Calculated properties

Within r²SCAN, Mg3MnO4 (Pmmm, #47) ((010) in-plane biaxial strain of +1.6%) is found to have a volume of 9.9 Å³/atom. Ba6InAu (I4/mmm) was studied in PET-MAD-S 1.6 (machine-learned potential), where its bulk modulus equals 12 GPa. Within HSE, La3CoAlS7 (P63) (spins ferromagnetic) is found to have a net moment of 0.25 μB/atom. Within r²SCAN, Ag12CuIn3 (P4/mmm, #123) (+2.4% strain along [110], no Poisson relaxation) (remark: doubtful) is found to have an energy relative to the unstrained cell of 4.552 meV/atom. Within r²SCAN, Cu3AsS4 (I-42m) (+2.4% biaxial strain in the (100) plane, other dimensions held) is found to have a mean distance to the nearest neighbour of 2.299 Å, a shortest distance from S to its first shell of neighbours of 2.288 Å and a longest distance from S to its first shell of neighbours of 2.336 Å. Within SevenNet-0 (machine-learned potential), ScPtCu2 (P4/mmm, #123) (remark: doubtful: it relaxed to a cell whose proportions differ from the given one's by over 8%) is found to have a lowest optical phonon at the zone centre (negative if imaginary) of 96.26 cm⁻¹. FePd7 (Fm-3m) (+1.5% biaxial strain in the (110) plane) was studied in r²SCAN, where its density of states within about 0.2 eV of the Fermi level equals 1.047 states/eV per atom, its spin polarisation near the Fermi level equals -58.82 %, its largest spin moment on one atom equals 3.648 μB, its orbital moment of the most magnetic element equals 0.066 μB, its energy relative to the unstrained cell equals 5.827 meV/atom and its mean in-plane stress, positive in tension equals 4.209 GPa. Within GGA-PBEsol, FeNb2S6 (Cc, #9) is found to have a net moment of 0.09 μB/atom. CrIrGa (P3m1) was studied in MACE-MPA-0 (machine-learned potential), where its elastic constant C44 equals 56.98 GPa, its Poisson's ratio (Hill average) equals 0.336, its longitudinal speed of sound in a polycrystal equals 4.479 km/s, its transverse speed of sound in a polycrystal equals 2.227 km/s and its elastic Debye temperature equals 310.3 K. Lu2ZnPtO6 (C2/m) (on the lattice of La2ZnPtO6) was studied in GGA-PBEsol, where its hole mass (harmonic mean over directions) equals 1.591 m_e. Within BEEF-vdW, CoZn6Pd (P4/mmm) (at 20 GPa) is found to have a density of states within about 0.2 eV of the Fermi level of 0.462 states/eV per atom. ordered PbTe0.5S0.5 (P4/mmm, #123) was studied in HSE, where its computed smallest direct gap equals 0.466 eV. Within HSE, ordered PbSe0.6Te0.4 (C2/m, #12) (under 1.5 GPa) is found to have a computed band gap of 0.84 eV. Within GGA-PBEsol, Zr2WTi2C5 (R3m, #160) (+1% [0001] uniaxial strain) is found to have a density of states within about 0.2 eV of the Fermi level of 0.250 states/eV per atom, an energy relative to the unstrained cell of 1.382 meV/atom and a uniaxial stress, positive in tension of 4.174 GPa. Lu3InO6 (R-3, #148) was studied in SevenNet-0 (machine-learned potential), where its energy of formation equals -3.18 eV/atom. HfCo2P2 (I4/mmm, #139) was studied in r²SCAN, where its energy of formation equals -0.83 eV/atom. Within MACE-MPA-0 (machine-learned potential), Ba3ZnO4 (Amm2, #38) is found to have a lowest optical phonon at the zone centre (negative if imaginary) of -198.8 cm⁻¹. Rb2CdPbTe4 (I-42m, #121) was studied in HSE, where its mean electron mass equals 0.33 m_e. Within LDA (VWN), Ag9Au (P4/m, #83) is found to have a density of states within about 0.2 eV of the Fermi level of 0.265 states/eV per atom. MoPd3Rh5 (Imm2, #44) was studied in r2SCAN+rVV10, where its density of states within about 0.2 eV of the Fermi level equals 0.959 states/eV per atom. C10H10Br2CdN6O2 (P-1, #2) was studied in HSE06+D3(BJ) (remark: doubtful), where its mean electron mass equals 4.62 m_e. Mg2InAl2 (P2/m, #10) was studied in HSE, where its volume equals 20.5 Å³/atom. K2Au2TiSe4 (C222, #21) was studied in B3PW91, where its computed smallest direct gap equals 2.574 eV and its median energy of the optical transitions equals 5.715 eV. PbTi2SnO6 (Amm2, #38) was studied in HSE, where its lattice constant a equals 3.798 Å, its lattice constant b equals 7.568 Å, its lattice constant c equals 9.457 Å, its density equals 6.323 g/cm³, its mean distance to the nearest neighbour equals 1.957 Å and its shortest distance from Pb to its first shell of neighbours equals 2.539 Å.